Formula	Symmetry	System	Theory	Remark	Surface formation energy [J/m^2]
Sc2AlN3	P-3m1	(10-10) surface, 10.8 Å film	PW91	doubtful: it includes the strain energy of another functional's geometry	2.92
Mg3ZnO4	P4/mmm	(110) surface, 4.2 Å film	r2SCAN	doubtful: it includes the strain energy of another functional's geometry	1.02